DFT results

Ru(0001) surface with a 1/4 ML p(2×2) oxygen adlayer in hcp hollow sites, surface Ru atom (bonded to 9 Ru, and to I of the adsorbate; 1.2 Å below the adsorbate-free surface's top heavy atom) beside intact adsorbed SiH2I2, adsorbate coverage of 0.99 per nm² / r2SCAN on r2SCAN+rVV10 geometries (remark: at best metastable, as a reacted form is lower) / Ru Bader charge (ground state) 0.00 e / Bader charge on Ru in the core-hole state, including the charge of the hole -0.30 e